{"compound": "Cu3LiNi8", "space_group": "P-3m1", "method": "HSE06", "mean atomic volume [Å^3/atom]": 11.4}